{"compound": "triclinic C14H14BrF3O2", "space_group": "P-1", "method": "r2SCAN+rVV10 shifted to the HSE06 gap", "direct absorption onset at α = 1 μm⁻¹ [eV]": 5.05, "calculated excess of the optical onset over the energy gap [eV]": 0.27, "direct absorption onset at α = 10 μm⁻¹ [eV]": 5.31, "direct absorption coefficient at 589 nm [per μm]": 0.00, "ideal solar cell efficiency for a 0.5 μm thick absorber with direct absorption only [%]": 0.0}